Calculations on CsCl-type ScAl with DFT (PBE) yield a cell volume per atom of 19.3 Å³ per atom.
With rev-vdW-DF2, we obtain for HfTaB2 (P4/mmm) a cell volume per atom of 12.9 Å³ per atom.